La3N4Y (space group Pm-3m)
functional: r2SCAN
remark: doubtful: the cell and its end members may not have kept one structure
alloy formation enthalpy from the Fm-3m parent compounds LaN and YN: 65.68 meV atom⁻¹